| compound | method | remark | result |
|---|---|---|---|
| TiCoSb(110) on NbFeSb(110) | r²SCAN+rVV10 | - | work of interfacial separation 4.53 J/m^2; smallest cross-interface atomic separation 2.53 Å; interface dipole barrier 0.0701 eV |
| Ti(0001) on Ti2N(110) (anti-rutile structure) | r²SCAN+rVV10 | - | work of separation (WoS) 4.40 J/m^2; work of adhesion Wad (at most 2γ_metal) 4.40 J/m^2; contact angle (CA) 33.8 degrees; interfacial separation 1.52 Å |
| MnGa(001) on KTaO3(100) | r²SCAN+rVV10 | this method failed a lab check: work of separation | work of interfacial separation 0.569 J/m^2 |
| LaMg3(111) on WS2(0001) | r²SCAN+rVV10 | this method failed a lab check: work of separation | work of interfacial separation 1.06 J/m^2 |
| RuO2(100) on hexagonal Co(0001) | r²SCAN+rVV10 | - | work of interfacial separation 3.05 J/m^2; smallest cross-interface atomic separation 1.90 Å; work function of the film minus that of the substrate 0.704 eV |
| BaPd(010) on TiRe(110) | r²SCAN+rVV10 | - | work of interfacial separation 1.88 J/m^2; smallest cross-interface atomic separation 2.53 Å; work function of the film minus that of the substrate -2.63 eV |
| CaCO3(10-11) on BiNbO4(100) | r²SCAN+rVV10 | - | work of interfacial separation 0.968 J/m^2; smallest cross-interface atomic separation 2.27 Å; interface dipole barrier -0.479 eV |
| monoclinic Al2O3(100) on GaAs(110), coincidence cell 2 | r²SCAN+rVV10 | - | work of interfacial separation 0.302 J/m^2; smallest cross-interface atomic separation 3.05 Å; interface dipole barrier 0.368 eV |
| AlGaN2(010) [wurtzite (10-10)] on AlN(10-10) | r²SCAN+rVV10 | - | work of interfacial separation 4.89 J/m^2; smallest cross-interface atomic separation 1.88 Å; interface dipole barrier 0.321 eV |
| PbI2(0001) [4H polytype] on Ba3Nb2O8(0001) | r²SCAN+rVV10 | - | work of interfacial separation 0.213 J/m^2; smallest cross-interface atomic separation 3.64 Å; interface dipole barrier 0.251 eV |
| Pt(001) on VN(110) (rock salt structure) | r²SCAN+rVV10 | - | work of separation (WoS) 3.38 J/m^2; work of adhesion Wad (at most 2γ_metal) 3.38 J/m^2; contact angle (CA) 69.4 degrees; interfacial separation 1.98 Å |
| HfB2(0001) on hexagonal GaN(0001)A, coincidence cell 3 | r²SCAN+rVV10 | this method failed a lab check: work of separation | work of interfacial separation 5.07 J/m^2 |
| Fm-3m KBr(100) on R3m GeTe(11-20) | r²SCAN+rVV10 | - | work of interfacial separation 0.210 J/m^2; smallest cross-interface atomic separation 3.26 Å; interface dipole barrier -0.534 eV |
| Pt(001)/Nb2O5(110) | r²SCAN+rVV10 | this method failed a lab check: a work of adhesion's change between two substrates | work of separation (WoS) 1.11 J/m^2; work of adhesion Wad (at most 2γ_metal) 1.11 J/m^2; contact angle (CA) 124 degrees |
| P4/nmm LaOBr(001) on C2/m Ga2O3(100) | r²SCAN+rVV10 | - | work of interfacial separation 0.307 J/m^2; smallest cross-interface atomic separation 3.00 Å; interface dipole barrier -0.353 eV |
| InAs(110) on SnSe(100) [Pnma] | r²SCAN+rVV10 | - | work of interfacial separation 0.344 J/m^2; smallest cross-interface atomic separation 2.71 Å; interface dipole barrier 0.673 eV |
| Fm-3m NbC(100) on Pm-3m NiAl(110) | r²SCAN+rVV10 | - | work of interfacial separation 2.03 J/m^2; smallest cross-interface atomic separation 2.09 Å; work function of the film minus that of the substrate -1.26 eV |
| P42/mnm RuO2(101) on P63/mmc PdTe(10-10) | r²SCAN+rVV10 | - | work of interfacial separation 0.648 J/m^2; smallest cross-interface atomic separation 2.06 Å; work function of the film minus that of the substrate 0.416 eV |
| BaHfN2(001) on Ba2SnO4(001) | r²SCAN+rVV10 | - | work of interfacial separation 1.44 J/m^2; smallest cross-interface atomic separation 2.56 Å; interface dipole barrier 0.0224 eV |
| Co2MnSi(110) on hexagonal Si3N4(10-10) | r²SCAN+rVV10 | this method failed a lab check: work of separation | work of interfacial separation 2.63 J/m^2 |
| Al(100) on trigonal La2O3(0001), coincidence cell 2 | r²SCAN+rVV10 | this method failed a lab check: work of separation | work of interfacial separation 1.09 J/m^2 |
| Ti6O(10-10) on GaF3(01-12) | r²SCAN+rVV10 | this method failed a lab check: work of separation | work of interfacial separation 2.56 J/m^2 |
| MgO(100) on TiCoSb(100) | r²SCAN+rVV10 | - | work of interfacial separation 1.03 J/m^2; smallest cross-interface atomic separation 1.96 Å; interface dipole barrier -0.869 eV |
| LuNbO4(110) on As2Te3(001) | r²SCAN+rVV10 | - | work of interfacial separation 0.434 J/m^2; smallest cross-interface atomic separation 1.97 Å; interface dipole barrier -0.899 eV |